Q: What does r2SCAN-L give for MoNiSn in P63/mmc (remark: doubtful: it includes the strain energy of another functional's geometry)?
A: The formation energy is 0.11 eV per atom.

Task: estimate the HSE06 hybrid DFT result for IrGa2 in Fm-3m.
Answer: formation energy -0.48 eV per atom

Q: What does HISS give for Nb2RuAg in P4/mmm, No. 123?
A: The density of states within about 0.2 eV of the Fermi level is 0.602 states/eV per atom, the mean Fermi velocity is 6.068 10⁵ m/s, the shear modulus (Hill average) is 77.20 GPa, the Young's modulus (Hill average) is 207.1 GPa, the elastic constant C11 is 260.8 GPa and the elastic constant C12 is 209.6 GPa.

Q: What does PET-OMAD-S (machine-learned potential) give for Zr3PdAu5Al3 in Imm2?
A: The highest zone-centre vibration of the computed cell is 244.3 cm⁻¹.